Simulation summary

* an O vacancy with added 2 H near the interface of Al2O3 on GaN(0001), 2.7 Å into the amorphous Al2O3 from interface 1, the Ga face, (0001), of GaN against Al2O3: HSE (remark: one site in one model; the carrier is trapped on other atoms nearby; not checked against measurements) binding energy of 2 H relative to free atoms (positive = bound), in charge state +1 before and after 3.21 eV
* Ga vacancy-2H complex in the near-interface region of Al₂SiO₅ on GaN(0001), distance from interface 1 3.5 Å, within GaN, (0001) Ga-face in contact with Al₂SiO₅: r²SCAN (remark: one site in one model; not checked against measurements) binding energy of 2 H relative to free atoms (positive = bound), in charge state 0 before and after 9.46 eV, binding energy of 2 H relative to free atoms (positive = bound), in charge state -1 before and after 9.67 eV, binding energy of 2 H atoms with respect to free atoms, positive for bound, Fermi level at the GaN conduction-band edge 8.27 eV
* an O vacancy with added 2 H near the interface of amorphous SiO2 on amorphous InGaZnO4, 2.2 Å into the amorphous InGaZnO4 from interface 2: r²SCAN (remark: one site in one model; the defect moves or rebonds away from this site; an unsure charge correction; a lower structure may be missing; the passivant doesn't stay bonded at the defect; a nearby site is lower; a lower state of another sort isn't counted; includes a wider rearrangement of the stack; not checked against measurements) total energy gain from adding 2 free H atoms, with the Fermi level at the top of the valence band of amorphous InGaZnO₄ 9.25 eV, EB (positive = exothermic binding) from 2 atomic H, midgap EF in a-InGaZnO₄ 7.74 eV, Eb relative to 2 free H atoms (positive if bound), EF at the CBM of a-InGaZnO₄ 6.23 eV
* missing nitrogen atom with 2 added hydrogen atoms near the interface of Si₃N₄ with the polar faces of GaN, distance from interface 1 1.4 Å, within GaN, (0001) Ga-face in contact with Si₃N₄: HSE (remark: one site in one model; a lower state of another sort isn't counted; its depth differs with its charge; not checked against measurements) binding energy of 2 H atoms with respect to free atoms, positive for bound, Fermi level at the GaN conduction-band edge 4.05 eV
* (V_O + 2H) defect near the interface of orthorhombic Hf₀.₅Zr₀.₅O₂(100) on an amorphous Al₂O₃ layer, 0.0 Å from interface 1 on the amorphous Al₂O₃ side: HISS (remark: one site in one model; a lower structure may be missing; the passivant doesn't stay bonded at the defect; a nearby site is lower; a lower state of another sort isn't counted; its depth differs with its charge; not checked against measurements) binding energy (positive if bound) relative to 2 free H atoms (Fermi level at the VBM of orthorhombic Hf0.5Zr0.5O2) 11.95 eV, binding energy (positive if bound) relative to 2 free H atoms (Fermi level at mid-gap of orthorhombic Hf0.5Zr0.5O2) 5.50 eV
* a regular Ge-Ge bond with added 2 H near the interface of nitrided GeO2 on Ge(001), 1.1 Å into the Ge from interface 2: HSE (remark: one site in one model; the passivant doesn't stay bonded at the defect; its depth differs with its charge; not checked against measurements) binding energy of 2 H relative to free atoms (positive = bound), in charge state +2 before and after 5.47 eV, energy released on binding 2 free H atoms, EF = E_VBM of Ge 4.31 eV
* O vacancy with added 2 H near the interface of SiO2 on the polar faces of 4H-SiC (model 3), depth 0.8 Å in a-SiO₂ from interface 1, on Si-face 4H-SiC (0001): HISS (remark: one site in one model; not checked against measurements) binding energy of 2 H relative to free atoms (positive = bound), in charge state +2 before and after 7.29 eV, binding energy of 2 H relative to free atoms (positive = bound), in charge state +1 before and after 6.57 eV, binding energy of 2 H relative to free atoms (positive = bound), in charge state 0 before and after 5.09 eV, binding energy (positive if bound) relative to 2 free H atoms (Fermi level at the VBM of 4H-SiC) 7.29 eV, binding energy (positive if bound) relative to 2 free H atoms (Fermi level at mid-gap of 4H-SiC) 5.09 eV, binding energy (positive if bound) relative to 2 free H atoms (Fermi level at the CBM of 4H-SiC) 5.09 eV
* an O vacancy with added 2 H near the interface of amorphous ZrO2 on amorphous SiO2, 1.2 Å into the amorphous ZrO2 from interface 1: HSE (remark: one site in one model; the defect moves or rebonds away from this site; a lower structure may be missing; not checked against measurements) binding energy of 2 H relative to free atoms (positive = bound), in charge state +2 before and after 3.94 eV
* Si vacancy with added 2 H near the interface of HfO2/SiO2 on Si0.75Ge0.25(001) strained to Si, Si₀.₇₅Ge₀.₂₅ side, 3.1 Å from interface 1, i.e. the upper (001) face of Si₀.₇₅Ge₀.₂₅ meeting SiO₂: HSE (remark: one site in one model; a nearby site is lower; a lower state of another sort isn't counted; not checked against measurements) binding energy of 2 H relative to free atoms (positive = bound), in charge state -1 before and after 6.04 eV
* oxygen vacancy with 2 incorporated hydrogen atoms near the interface of amorphous Al₂O₃ on amorphous SiO₂, 2.6 Å from interface 1 on the amorphous Al₂O₃ side: HSE (remark: one site in one model; a nearby site is lower; a lower state of another sort isn't counted; a lower structure may be missing; the passivant doesn't stay bonded at the defect; includes a wider rearrangement of the stack; not checked against measurements) binding energy of 2 H relative to free atoms (positive = bound), in charge state +2 before and after 5.70 eV, EB (positive = exothermic binding) from 2 atomic H, midgap EF in a-Al₂O₃ 5.70 eV
* oxygen vacancy with 2 incorporated hydrogen atoms near the interface of amorphous Al₂O₃ on amorphous InGa₃Zn₂O₈, 0.7 Å from interface 1 on the amorphous Al₂O₃ side: HISS (remark: one site in one model; includes a wider rearrangement of the stack; an unsure charge correction; a lower structure may be missing; not checked against measurements) binding energy of 2 H relative to free atoms (positive = bound), in charge state +2 before and after 3.66 eV
* an N vacancy with added 2 H near the interface of pseudomorphic Al0.25Ga0.75N on GaN(0001), 1.6 Å into the GaN from interface 1, the Ga face, (0001), of GaN against Al0.25Ga0.75N: HISS (remark: one site in one model; not checked against measurements) binding energy of 2 H relative to free atoms (positive = bound), in charge state +1 before and after 4.41 eV, binding energy of 2 H relative to free atoms (positive = bound), in charge state 0 before and after 4.10 eV, binding energy of 2 H relative to free atoms (positive = bound), in charge state -1 before and after 4.05 eV, Eb relative to 2 isolated H atoms (Eb > 0 if bound), EF at midgap of GaN 4.41 eV, binding energy of 2 H atoms with respect to free atoms, positive for bound, Fermi level at the GaN conduction-band edge 4.05 eV
* (V_O + 2H) defect near the interface of orthorhombic HfO₂(100) on an amorphous SiO₂ layer, 0.7 Å from interface 1, on the orthorhombic HfO₂ side: HSE (remark: one site in one model; not checked against measurements) binding energy of 2 H relative to free atoms (positive = bound), in charge state +1 before and after 4.66 eV, binding energy of 2 H relative to free atoms (positive = bound), in charge state 0 before and after 5.88 eV, binding energy (positive if bound) relative to 2 free H atoms (Fermi level at the CBM of orthorhombic HfO2) 6.21 eV
* O-vacancy–2H complex near the interface of an amorphous HfO₂ overlayer on monolayer MoS₂, 1.1 Å from interface 1 on the amorphous HfO₂ side: r2SCAN+rVV10 (remark: one site in one model; the defect moves or rebonds away from this site; a lower structure may be missing; the passivant doesn't stay bonded at the defect; not checked against measurements) binding energy (positive if bound) relative to 2 free H atoms (Fermi level at the VBM of monolayer MoS2) 7.89 eV, binding energy (positive if bound) relative to 2 free H atoms (Fermi level at mid-gap of monolayer MoS2) 6.16 eV
* O vacancy with added 2 H near the interface of SiO2 on Si(001) (model 2), 0.2 Å from interface 1 on the amorphous SiO₂ side: HISS (remark: one site in one model; not checked against measurements) binding energy of 2 H relative to free atoms (positive = bound), in charge state +2 before and after 6.00 eV, binding energy of 2 H relative to free atoms (positive = bound), in charge state +1 before and after 6.15 eV, binding energy of 2 H relative to free atoms (positive = bound), in charge state 0 before and after 5.91 eV, energy released on binding 2 free H atoms, EF = E_VBM of Si 5.91 eV, binding energy relative to 2 atomic H (positive if bound), Fermi level at the center of the Si bandgap 5.91 eV, Eb(2 H), free-atom reference, positive if bound, EF at EC(Si) 5.91 eV